When LiIrGa2 in Fm-3m, cubic (P = 3 GPa) is calculated with PET-OMAD-S (machine-learned potential), the modulus of rigidity (Hill average) is 35.42 GPa, the isotropic Young's modulus in the Voigt–Reuss–Hill (VRH) scheme is 98.11 GPa, the c11 is 151.7 GPa, the c12 is 137.2 GPa, the c44 is 86.26 GPa and the Poisson's ratio νH in the Hill approximation is 0.385. Measurements on unstrained BaSe (Fm-3m) find a band gap of 3.7 eV. We ran HSE06@PBE on rock-salt BaSe in Fm-3m (+2% biaxial strain in the (001) plane) and found that its calculated VBM–CBM gap is 2.72 eV. We ran DFT (r2SCAN) on Zr3MoN4 in P-6m2, hexagonal and found that its bulk modulus B is 273 GPa. When SrCa2NSb in P4/mmm, tetragonal is calculated with DFT-PBE, the bulk modulus B is 53 GPa.